WC run on In5P3As2 in I-4m2, (100) surface, 8.6 Å film (remark: doubtful: it includes the strain energy of another functional's geometry) finished: specific surface energy = 0.6 J/m2
BLYP run on LiNiOS in P3m1 finished: formation energy = -0.9 eV/atom
GGA-PBE run on MgIn₅ in P6̄2m finished: DOS within ~0.2 eV of EF = 0.503 states/eV per atom
GGA-PBEsol run on CaYPS in Pmmm, neutral S vacancy, under -1.6% of biaxial strain in the (100) plane (on the ordered crystal's own axes), 32-atom cell finished: mean outward displacement of first-shell atoms from the defect site = 0.048 Å, maximum atomic displacement in the host lattice = 0.096 Å